Simulation summary

Formula  Space group  Case  measured  Theory  Remark  Result
Zn2SnSiO6  R3  -1.2% biaxial strain in the (0001) plane  -  DFT (r2SCAN)  -  calculated Eg 3.3 eV
Al₆N₅P  Cm, #8  -  -  PBEsol+D3  -  orientationally averaged effective hole mass (harmonic average) 0.370 m₀
MgCd₂ZnO₄  Pm, #6  -  -  DFT (PBEsol)  -  calculated Eg 0.5 eV
PtGeNi2Si4  P2/m  -  -  DFT (LDA)  -  atomic volume 14 Å^3/atom
In2GaAlO6  Cm  -3% uniaxial strain along [010], other dimensions held  -  DFT (PBE)  -  calculated Eg 1.5 eV
Fe₂Ni₂O  Cmmm, #65  +1.5% [001] uniaxial strain, lateral dimensions fixed  -  DFT (PBE)  -  magnetization M 1.5 Bohr magnetons per atom
Nb3CN2  P-3m1  -  -  PET-MAD-S 1.6 (machine-learned potential)  -  stiffness matrix element C44 131.2 GPa
lithium nickel oxide  P4/mmm, #123  +1.5% equibiaxial strain in (110)  -  DFT (PBE)  -  DOS within ~0.2 eV of EF 0.719 states/eV per atom; Fermi-surface average of vF 3.407 10⁵ m/s; spin polarisation near the Fermi level -7.70 %; largest local spin magnetic moment μ_spin 0.100 Bohr magnetons; strain energy per atom 3.488 meV/atom
SiSn  Cm, #8  under biaxial strain of +2% in the (100) plane, other dimensions fixed  -  DFT (PBEsol)  -  DOS within ~0.2 eV of EF 0.062 states/eV per atom; strain energy per atom 9.137 meV/atom; avg. in-plane stress (+ = tension) 2.653 GPa
W7Mo  P-4m2  +1.5% uniaxial strain along [110]  -  GFN1-xTB (tight binding)  -  atomic volume 18 Å^3/atom
SnPbO₂  Cmc2₁, #36  -  -  HSE06@PBE  -  calculated direct band gap 2.458 eV
NaMgBO₃  C2/c, #15  -0.5% axial strain in the [100] direction  -  DFT (PBEsol)  -  conduction-band effective mass 0.46 m₀
CaCu5-type SrCu₅  -  -  -  AM05  -  DOS within ~0.2 eV of EF 0.482 states/eV per atom
Pb3CdSn2S6  Cmmm  +1.5% biaxial strain in the (100) plane  -  DFT (r2SCAN)  -  calculated Eg 0.0 eV
In5Ga3  C2/m  -  -  DFT (PBEsol)  -  atomic volume 23 Å^3/atom
TaWMo2  P2/m  +2% biaxial strain in the (001) plane  -  revPBE  -  atomic volume 17 Å^3/atom
ZrSnSe₄  P3̄m1, #164  under biaxial strain of +2.4% in the (0001) plane, other dimensions fixed  -  PBE+D3(BJ)  doubtful: the gap is so narrow that the bands may be inverted  conduction-band effective mass 0.49 m₀
Sr2ZnMoO6  Fm-3m  +2.25% biaxial strain in the (110) plane, other dimensions held  -  PBE0@PBE  -  calculated direct band gap 4.789 eV
NbZrTi₂Si₄  Pmmm, #47  +1.6% axial strain in the [001] direction  -  DFT (PBE)  -  DOS within ~0.2 eV of EF 0.518 states/eV per atom
PtAsF  P3m1  at 2 GPa  -  rev-vdW-DF2  -  lattice constant a 3.433 angstrom; lattice constant c 4.764 angstrom; D_calc 9.868 g/cm^3; mean nearest-neighbour (NN) spacing 2.407 angstrom; average distance from the As site to its 3 nearest neighbors 2.421 angstrom
BaB₂ZrO₆  R3̄, #148  -1% equibiaxial strain in (0001)  -  DFT (PBEsol)  -  conduction-band effective mass 1.56 m₀
MgTaO3  Pm-3m  -  -  DFT (PBE)  -  DOS within ~0.2 eV of EF 0.307 states/eV per atom
Ta2NbPAs2  Pm  -  -  DFT (PBEsol)  -  D_calc 9.995 g/cm^3; mean nearest-neighbour (NN) spacing 2.477 angstrom; lattice constant a 5.122 angstrom; length of lattice vector b 3.361 angstrom; lattice constant c 6.582 angstrom; conventional-cell β 111.2 deg
B1 lithium bromide  -  shear strain of +3.6% between the [001] and [110] directions  unstrained LiBr (Fm-3m): electronic permittivity = 3.2 (from n squared); unstrained LiBr (cubic, Fm-3m): refractive index = 1.781 (at 750 nm)  DFT (PBE)  -  minimum optical phonon frequency ω_min at the Γ point (imaginary modes negative) 138.6 cm^-1; mean high-frequency relative permittivity 3.416; long-wavelength index of refraction (isotropic average) 1.848
HfZr₂CrN₄  C2/m, #12  -  -  PET-OMat-S (machine-learned potential)  without LO-TO splitting  highest-frequency Γ mode without LO–TO splitting 570 cm^-1
BaAlGaO3H2  P-62c  -  -  AM05  -  calculated Eg 2.7 eV
W₂MoN₃  P6̄m2, #187  -  -  DFT (LDA)  -  atomic volume 10 Å^3/atom
alpha-bismuth ferrite  -  at 5 GPa  BiFeO3 (perovskite): saturation moment per atom = 0.01 μB (in a saturating field, 5 K, weak ferromagnetism of canted antiferromagnet, epitaxial film, SQUID magnetometry)  PBE0  -  magnetization M 0.0 Bohr magnetons per atom
Sc₅Al₂P₇  C2/m, #12  -  -  vdW-DF-cx  -  DOS within ~0.4 eV of EF 0.164 states/eV per atom
aluminum oxychloride  P2/c, #13  lattice parameters set to FeOCl values  -  rev-vdW-DF2  -  calculated Eg 5.0 eV
Pb₂TiSnO₆  Pmm2, #25  -0.75% equibiaxial strain in (001)  -  DFT (LDA)  doubtful  conduction-band effective mass 0.70 m₀
MoCoAl₁₀  R3̄, #148  -0.5% axial strain in the [11̄00] direction  -  DFT (LDA)  -  atomic volume 15 Å^3/atom